First-principles data

ZrTiBSe [P-6m2] | BEEF-vdW | volume: 16 Å^3/atom
Rh₃AgGa₂ [No. 123] | DFT-HSE06 | calculated band gap: 0.0 eV